First-principles data

| Formula | Space group | Case | Functional | Remark | Voronoi atomic spin population ρ [electrons] |
|---|---|---|---|---|---|
| monoclinic HfO2 | P21/c | F on O's site next to S on O's site, charge 0, spin 1/2, on the O site with 3 Hf at a mean 2.08 Å and the O site with 3 Hf at a mean 2.08 Å, about C1 symmetry, nucleus: Hf with 7 O at 2.04 to 2.27 Å, 5.61 Å from the atom with the most spin | r2SCAN on HSE06 geometries | this charge is never the stable one | 0.007 |